{"formula": "HfTiNbSi6", "sg": "Imm2", "case": "(110) facet, 4.6 Å thin film", "xc": "r²SCAN", "surface energy γ [J/m^2]": 1.49}
{"formula": "BiAlO3", "sg": "Pcca", "case": "(001) surface, 14.7 Å film", "xc": "LDA", "remark": "doubtful: it includes the strain energy of another functional's geometry", "surface energy γ [J/m^2]": 1.72}
{"formula": "ScAlGe", "sg": "C2/m", "case": "(100) facet, 12.3 Å thin film", "xc": "PET-OMAD-S (machine-learned potential)", "surface energy γ [J/m^2]": 1.08}
{"formula": "ZrIr6Al5", "sg": "Cmmm", "case": "(010) surface, 18.8 Å film", "xc": "SCAN+rVV10", "remark": "doubtful: it includes the strain energy of another functional's geometry", "surface energy γ [J/m^2]": 2.90}
{"formula": "NbW2", "sg": "Cmmm", "case": "(100) facet, 9.5 Å thin film", "xc": "SOGGA", "remark": "doubtful: it includes the strain energy of another functional's geometry", "surface energy γ [J/m^2]": 4.10}
{"formula": "Li2RuSnO6", "sg": "Pnn2", "case": "(100) facet, 4.9 Å thin film", "xc": "r²SCAN", "surface energy γ [J/m^2]": 0.74}
{"formula": "Ti2Ta2NbRu5", "sg": "P4/mmm", "case": "(101) facet, 12.0 Å thin film", "xc": "HISS", "remark": "doubtful: it includes the strain energy of another functional's geometry", "surface energy γ [J/m^2]": 3.16}
{"formula": "Co3Pd2Ni3", "sg": "R3m", "case": "(11-20) facet, 3.8 Å thin film", "xc": "PET-OMat-S (machine-learned potential)", "surface energy γ [J/m^2]": 1.98}
{"formula": "Ca2PtP", "sg": "Amm2", "case": "(010) surface, 6.4 Å film", "xc": "r2SCAN+SOC", "remark": "doubtful: it includes the strain energy of another functional's geometry", "surface energy γ [J/m^2]": 0.96}
{"formula": "Pb3S2Se", "sg": "C2/c", "case": "(010) facet, 19.0 Å thin film", "xc": "r²SCAN", "surface energy γ [J/m^2]": 0.41}
{"formula": "SrMg2PtSi", "sg": "I4mm", "case": "(100) facet, 6.6 Å thin film", "xc": "r2SCAN+D3(BJ)", "surface energy γ [J/m^2]": 1.30}
{"formula": "Mg4FeRh5", "sg": "P4/mmm", "case": "(101) facet, 12.0 Å thin film", "xc": "r²SCAN", "surface energy γ [J/m^2]": 2.01}
{"formula": "Ca2Ni", "sg": "Cmcm", "case": "(100) facet, 8.3 Å thin film", "xc": "r²SCAN", "surface energy γ [J/m^2]": 0.71}
{"formula": "Ti2TaMn3", "sg": "P4/mmm", "case": "(110) surface, 6.3 Å film", "xc": "WC", "remark": "doubtful: it includes the strain energy of another functional's geometry", "surface energy γ [J/m^2]": 3.09}
{"formula": "Hf4NbC5", "sg": "I4/m", "case": "(100) surface, 3.6 Å film", "xc": "GGA-PBEsol", "surface energy γ [J/m^2]": 2.92}
{"formula": "UO3", "sg": "P212121", "case": "(100) surface, 7.8 Å film", "xc": "MACE-MPA-0 (machine-learned potential)", "surface energy γ [J/m^2]": 0.59}
{"formula": "In3BAs2Sb2", "sg": "Cm", "case": "(010) facet, 4.2 Å thin film", "xc": "MACE-MPA-0+D3(BJ) (machine-learned potential)", "surface energy γ [J/m^2]": 0.54}
{"formula": "TiVC", "sg": "I4_1md", "case": "(110) facet, 8.5 Å thin film", "xc": "vdW-DF-cx", "remark": "doubtful: it includes the strain energy of another functional's geometry", "surface energy γ [J/m^2]": 2.57}
{"formula": "SrMg5In6", "sg": "Cmmm", "case": "(010) facet, 14.2 Å thin film", "xc": "GGA-PBEsol", "surface energy γ [J/m^2]": 0.73}
{"formula": "Mn5Si", "sg": "P-62m", "case": "(10-10) facet, 11.0 Å thin film", "xc": "GGA-PBEsol", "remark": "doubtful", "surface energy γ [J/m^2]": 3.07}
{"formula": "MgH2OCl2", "sg": "Pnma", "case": "(100) surface, 4.4 Å film", "xc": "HSE", "surface energy γ [J/m^2]": 0.19}
{"formula": "Fe2Co2Ni", "sg": "R3m", "case": "(11-20) facet, 3.7 Å thin film", "xc": "r²SCAN", "surface energy γ [J/m^2]": 2.39}
{"formula": "CsLiCdO2", "sg": "P-1", "case": "(010) facet, 16.9 Å thin film", "xc": "GGA-PBEsol", "surface energy γ [J/m^2]": 0.55}
{"formula": "ordered Ga0.2Al0.8N", "sg": "I-4", "case": "(100) facet, 7.0 Å thin film", "xc": "PET-MAD-S 1.6+D3(BJ) (machine-learned potential)", "surface energy γ [J/m^2]": 4.59}